Computed values

| Compound | Symmetry | Functional | Remark | Result |
|---|---|---|---|---|
| Ba(VO)2(PO4)2·4H2O | #2 | r²SCAN+U | the magnetic order is undecided | maximum local moment m_max 0.72 μB; spontaneous magnetization 0.09 T; energy of the lowest non-ferromagnetic order relative to the ferromagnetic state 0.0 meV per magnetic atom |
| TaVGe2 | #12 | DFT-r2SCAN | - | maximum local moment m_max 0.91 μB; spontaneous magnetization 0.00 T; absolute DOS spin polarization at EF 0.00 %; energy of the lowest non-ferromagnetic order relative to the ferromagnetic state -21 meV per magnetic atom |
| vanadium(II) selenide | #194 | r²SCAN+rVV10 | - | maximum local moment m_max 2.36 μB; spontaneous magnetization 0.00 T; energy of the lowest non-ferromagnetic order relative to the ferromagnetic state -255.4 meV per magnetic atom |
| CuCrTiO4 | #12 | r²SCAN+U | the magnetic order is undecided | maximum local moment m_max 2.48 μB; spontaneous magnetization 0.08 T; energy of the lowest non-ferromagnetic order relative to the ferromagnetic state -2 meV per magnetic atom |